{"formula": "Ta3WMo2", "sg": "Cmmm", "case": "(100) surface, 4.6 Å film", "xc": "hybrid DFT (HSE06)", "remark": "doubtful: it includes the strain energy of another functional's geometry", "surface energy [J/m2]": 2.94}
{"formula": "CoSn₄", "sg": "I4₁/acd", "case": "(110) slab, 6.5 Å thick", "xc": "HSE12", "remark": "doubtful: it includes the strain energy of another functional's geometry", "surface energy [J/m2]": 0.77}
{"formula": "PtAu", "sg": "P6₃/mmc", "case": "(101̄0) slab, 12.1 Å thick", "xc": "EAM (force field)", "surface energy [J/m2]": 1.41}
{"formula": "Ga₃BNAs₃", "sg": "Cm", "case": "(010) slab, 9.1 Å thick", "xc": "mBEEF", "remark": "doubtful: it includes the strain energy of another functional's geometry", "surface energy [J/m2]": 0.20}